a single W adatom on Rh(111) under 3% of biaxial tension | DFT (PBEsol) | minimum adatom–Rh distance at the TS of the lowest-barrier hop 2.23 Å | height h at the TS of the most favorable hop, above the top atom of the clean surface 1.48 Å | net Bader charge at the saddle point of the lowest-energy hopping path 0.73 e | absolute value of the Hirshfeld-projected spin moment on the adatom, easiest-hop TS 0.00 Bohr magnetons